cubic Laves phase ZrV₂ / LAK / density of states within about 0.4 eV of the Fermi level: 2.001 states/eV per atom
tetragonal TiNbO₄ (I4̄m2) / DFT (PBE) (remark: doubtful) / density of states within about 0.4 eV of the Fermi level: 0.497 states/eV per atom / spin polarisation near the Fermi level: 45.49 %
monoclinic Ta₃TiGe₂Si₆ (C2) / DFT (PBE) (remark: doubtful: the average over energy may be far from the value at the Fermi level itself, and can even change the other way) / density of states within about 0.4 eV of the Fermi level: 0.342 states/eV per atom
CuPt-type Ga₂AsSb, neutral Va_{As}, 28-atom cell / DFT (r2SCAN) / density of states within about 0.4 eV of the Fermi level: 0.214 states/eV per atom
tetragonal MoW₃Ge₄Si₄ (I4mm) / DFT (PBEsol) / density of states within about 0.4 eV of the Fermi level: 0.186 states/eV per atom / energy of mixing from WGeSi and MoGeSi in the I4mm structure: -1.134 meV/atom
trigonal CoNi₂Al₃ (P3̄m1), Zn_{Al} (next to 2 Co and 6 Ni), 1 in 18 / DFT (PBEsol) / density of states within about 0.4 eV of the Fermi level: 0.588 states/eV per atom / spin polarisation near the Fermi level: -3.31 % / largest spin moment on one atom: 0.151 μB
cubic BaPbSO₆ (F4̄3m), neutral Va_{S}, 36-atom cell / r2SCAN+rVV10 (remark: doubtful: the average over energy may be far from the value at the Fermi level itself, and can even change the other way) / density of states within about 0.4 eV of the Fermi level: 0.704 states/eV per atom
hexagonal Zr₃Ti₂Si₃ (P6₃/mcm), neutral Bᵢ, 32-atom cell / DFT (PBE) / density of states within about 0.4 eV of the Fermi level: 0.619 states/eV per atom
orthorhombic Ti₄Si₃Ge (Cmmm) / PW91 / density of states within about 0.4 eV of the Fermi level: 0.594 states/eV per atom
HfTa2C3 (Immm) / LAK / density of states within about 0.4 eV of the Fermi level: 0.253 states/eV per atom
trigonal GeSiCSn (P3m1), neutral Sn_{Si}, 36-atom cell / DFT (PBEsol) / density of states within about 0.4 eV of the Fermi level: 0.110 states/eV per atom
half-Heusler MgCuBi / DFT (PBE) / density of states within about 0.4 eV of the Fermi level: 0.209 states/eV per atom
HfZr4N5 (Immm) / WC / density of states within about 0.4 eV of the Fermi level: 0.311 states/eV per atom
hexagonal BaPtSb (P6̄m2), Ga_{Sb}, 1 in 8 / DFT (r2SCAN) / density of states within about 0.4 eV of the Fermi level: 0.524 states/eV per atom
rhombohedral Al₃In (R3̄m), under -1.5% of biaxial strain in the (111) plane / DFT (LDA) / density of states within about 0.4 eV of the Fermi level: 0.431 states/eV per atom
orthorhombic TaWCN (Pmm2), Si_{C} (next to 2 Ta and 4 W), 25% Si / r2SCAN+rVV10 / density of states within about 0.4 eV of the Fermi level: 0.135 states/eV per atom
L12-ordered Fe₃Pt, Pb_{Pt}, 12.5% Pb / optB86b-vdW / density of states within about 0.4 eV of the Fermi level: 1.209 states/eV per atom / spin polarisation near the Fermi level: -31.38 % / net spin moment of the cell: 63.75 μB / largest spin moment on one atom: 2.558 μB
orthorhombic Ni₆InSnBiSb (Pmm2) / DFT (PBE) / density of states within about 0.4 eV of the Fermi level: 0.536 states/eV per atom
trigonal WMoN₂ (P3m1) / r2SCAN+SOC / density of states within about 0.4 eV of the Fermi level: 0.626 states/eV per atom
hexagonal NbMoN₂ (P6̄m2), neutral Mo_{Nb}, 48-atom cell / DFT (PBEsol) / density of states within about 0.4 eV of the Fermi level: 0.546 states/eV per atom
monoclinic CoPtNi₂Si₄ (Pm), Ga_{Si} (site 2 of 4), 25% Ga / DFT (LDA) / density of states within about 0.4 eV of the Fermi level: 0.373 states/eV per atom
FeB-type titanium monosilicide (Pnma), Hf_{Ti}, 25% Hf / DFT (PBE) / density of states within about 0.4 eV of the Fermi level: 0.401 states/eV per atom
trigonal CaMn₂Sb₂ (P3̄m1), neutral Ca_{Sb}, under -2.4% of biaxial strain in the (0001) plane (on the ordered crystal's own axes), 30-atom cell / DFT (PBEsol) (remark: doubtful) / density of states within about 0.4 eV of the Fermi level: 0.584 states/eV per atom / spin polarisation near the Fermi level: 5.53 %
monoclinic Nb₃TaAl₈ (Cm) / DFT (PBE) / density of states within about 0.4 eV of the Fermi level: 0.426 states/eV per atom
tetragonal FeCo₄Ni₃ (P4̄m2), neutral Ni_{Fe}, 32-atom cell / DFT (PBEsol) / density of states within about 0.4 eV of the Fermi level: 1.053 states/eV per atom / spin polarisation near the Fermi level: -60.41 % / net spin moment of the cell: 42.06 μB / largest spin moment on one atom: 2.666 μB
Pd6ZnPb (P4/mmm), Cd substituting for Pb, 1 in 4 / DFT (r2SCAN) / density of states within about 0.4 eV of the Fermi level: 0.791 states/eV per atom
orthorhombic HfZrN (Pmn2₁), O_{N}, 1 in 8 / DFT (PBE) / density of states within about 0.4 eV of the Fermi level: 0.469 states/eV per atom
cubic TiCo₄Al (F4̄3m), In_{Al}, 1 in 4 / DFT (PBEsol) / density of states within about 0.4 eV of the Fermi level: 1.272 states/eV per atom / spin polarisation near the Fermi level: -26.00 % / largest spin moment on one atom: 0.544 μB
Si3CGe2 (P3m1) / DFT (r2SCAN) / density of states within about 0.4 eV of the Fermi level: 0.111 states/eV per atom
cubic lanthanum hexaboride (Pm3̄m), Sr_{La}, 1 in 8 / DFT (r2SCAN) / density of states within about 0.4 eV of the Fermi level: 0.126 states/eV per atom
hexagonal molybdenum monoarsenide (P6₃/mmc), neutral Va_{Mo} (site 2 of 2), 32-atom cell / revTPSS / density of states within about 0.4 eV of the Fermi level: 0.486 states/eV per atom
rhombohedral NbSi₂C₃ (R3), N_{C} (site 2 of 4), 1 in 12 / DFT (PBE) / density of states within about 0.4 eV of the Fermi level: 0.297 states/eV per atom